Calculated properties

According to PBEsol, Y3AuZn2 (space group P-3m1, #164) has an elastic stiffness constant C33 of 129.8 GPa, an elastic stiffness constant C44 of 32.05 GPa, an isotropically averaged Drude plasma energy of 3.350 eV, an intraband plasma energy for polarisation parallel to the basal plane of 3.644 eV, a free-carrier plasma energy in the c direction of 2.665 eV and a directionally averaged resistivity–mean free path product of 17.45 10⁻¹⁶ Ω m². At the PBEsol level, Au4SiP (space group R-3m, #166) shows an elastic stiffness constant C33 of 160.2 GPa, an elastic stiffness constant C44 of 23.70 GPa, an isotropically averaged Drude plasma energy of 6.578 eV, an intraband plasma energy for polarisation parallel to the basal plane of 6.752 eV, a free-carrier plasma energy in the c direction of 6.216 eV and a directionally averaged resistivity–mean free path product of 10.23 10⁻¹⁶ Ω m². According to HSE06, TiVGe (space group P4/nmm, #129) has an elastic stiffness constant C33 of 355.1 GPa, an elastic stiffness constant C44 of 100.5 GPa and a ν_VRH of 0.347. According to PBEsol, AuIrO2 (space group P6_3/mmc, #194) has an elastic stiffness constant C33 of 321.8 GPa, an elastic stiffness constant C44 of 27.94 GPa, a ν_VRH of 0.396, an isotropic aggregate V_P of 4.370 km/s, a transverse elastic wave velocity in the polycrystal of 1.813 km/s and a θ_D from the mean sound velocity of 260.0 K. According to PBEsol, MgLaRu2Ge2 (space group P4mm, #99) has an elastic stiffness constant C33 of 132.5 GPa, an elastic stiffness constant C44 of 24.78 GPa, an isotropically averaged Drude plasma energy of 2.759 eV, an intraband plasma energy for polarisation parallel to the basal plane of 2.877 eV, a free-carrier plasma energy in the c direction of 2.507 eV and a directionally averaged resistivity–mean free path product of 24.36 10⁻¹⁶ Ω m². According to PBEsol, CaAl3Zn (space group I4mm, #107) has an elastic stiffness constant C33 of 153.4 GPa, an elastic stiffness constant C44 of 57.09 GPa, an isotropically averaged Drude plasma energy of 4.658 eV, an intraband plasma energy for polarisation parallel to the basal plane of 5.436 eV, a free-carrier plasma energy in the c direction of 2.449 eV and a directionally averaged resistivity–mean free path product of 20.73 10⁻¹⁶ Ω m². According to PBEsol, Ca2Pd (space group I4/mcm) has an elastic stiffness constant C33 of 63.44 GPa, an elastic stiffness constant C44 of 14.85 GPa, an isotropically averaged Drude plasma energy of 3.481 eV, an intraband plasma energy for polarisation parallel to the basal plane of 3.128 eV, a free-carrier plasma energy in the c direction of 4.096 eV and a directionally averaged resistivity–mean free path product of 20.86 10⁻¹⁶ Ω m². At the PBEsol level, RuAl5 (space group P-3m1) shows an elastic stiffness constant C33 of 190.0 GPa, an elastic stiffness constant C44 of 42.84 GPa, a ν_VRH of 0.281, an isotropic aggregate V_P of 6.511 km/s, a transverse elastic wave velocity in the polycrystal of 3.594 km/s and a θ_D from the mean sound velocity of 478.8 K. At the PBEsol level, TiNb2Si2 (space group P4/mbm) shows an elastic stiffness constant C33 of 323.1 GPa, an elastic stiffness constant C44 of 150.2 GPa, a ν_VRH of 0.222, an isotropic aggregate V_P of 7.657 km/s, a transverse elastic wave velocity in the polycrystal of 4.578 km/s and a θ_D from the mean sound velocity of 607.9 K. At the PBEsol level, Mg4SSe2Te (space group P-4m2) shows an elastic stiffness constant C33 of 51.55 GPa, an elastic stiffness constant C44 of 20.14 GPa, a ν_VRH of 0.362, an isotropic aggregate V_P of 4.503 km/s, a transverse elastic wave velocity in the polycrystal of 2.095 km/s and a θ_D from the mean sound velocity of 234.8 K. At the PBEsol level, Ti3C2N (space group P-3m1, #164) shows an elastic stiffness constant C33 of 549.5 GPa, an elastic stiffness constant C44 of 217.8 GPa, an isotropically averaged Drude plasma energy of 5.098 eV, an intraband plasma energy for polarisation parallel to the basal plane of 5.422 eV, a free-carrier plasma energy in the c direction of 4.380 eV and a directionally averaged resistivity–mean free path product of 12.37 10⁻¹⁶ Ω m². According to r2SCAN, BaCo2Si2 (space group I4/mmm) has an elastic stiffness constant C33 of 87.51 GPa, an elastic stiffness constant C44 of 57.55 GPa, an isotropically averaged Drude plasma energy of 3.007 eV, an intraband plasma energy for polarisation parallel to the basal plane of 2.692 eV, a free-carrier plasma energy in the c direction of 3.554 eV and a directionally averaged resistivity–mean free path product of 26.39 10⁻¹⁶ Ω m².